{"formula": "Sr₂ZnBi₂", "sg": "Cmc2₁, orthorhombic", "xc": "DFT-HSE06", "ΔH_f [eV per atom]": -0.81}
{"formula": "HfIr₂In", "sg": "Fm-3m, cubic", "xc": "DFT-r2SCAN", "ΔH_f [eV per atom]": -0.70}